{"formula": "Ni3InN", "sg": "Pm-3m", "xc": "r2SCAN+rVV10", "volume [Å³ per atom]": 11.2}